Simulation summary

| Crystal | Symmetry | System | Theory | Remark | Magnetic moment [μB per atom] | experimental value |
|---|---|---|---|---|---|---|
| L10 CoNi | P4/mmm | started as P4/mmm | DFT-PBEsol | - | 1.15 | Co0.5Ni0.5 (alloy, fcc, Fm-3m): saturation moment per atom = 1.173 μB (298 K) |
| FeTiAs | #189 | - | DFT (LDA) | - | 0.46 | - |
| Ni<sub>7</sub>Co | #166 | - | AM05 | - | 0.70 | - |
| CrNi<sub>2</sub>Rh | #123 | - | PBEsol+SOC | - | 0.36 | - |
| Cs<sub>2</sub>NpI<sub>6</sub> | #225 | - | DFT-r2SCAN | - | 0.33 | - |
| Y<sub>3</sub>Co<sub>7</sub>Au<sub>2</sub> | #166 | - | r2SCAN+rVV10 | - | 0.79 | - |
| CrV2MoO6 | R3 | -0.8% biaxial strain in the (0001) plane | DFT-r2SCAN | doubtful | 0.12 | - |
| WFeNi<sub>6</sub> | #123 | - | SCAN+rVV10 | - | 0.67 | - |